formula, system, theory, remark, segregation energy from the film's middle (negative if favorable) [eV per La]
unsupported (101) nanosheet comprising 6 cationic layers of t-HfO2 (P42/nmc), "indexed on a 3.6 × 3.6 × 5.2 Å cell, bare, doped with 1 La for Hf and 1 F for O per 45 Å² cell, dopants in the outermost cation layer", LDA on r2SCAN+rVV10 geometries, the same calculation in r2SCAN+rVV10 missed its lab check; the doped film is only metastable; the doped film is only metastable with the dopants in the middle, -2.243